At the PBE level, beta-FeB (Pnma) (+2% biaxial strain in the (001) plane) shows a longest B bond length in the first coordination shell of 1.808 Å and an out-of-plane strain normal to (001) of -1.425 %.

According to PBE+D3(BJ), AlBNSb (Pmm2) has a longest B bond length in the first coordination shell of 1.523 Å.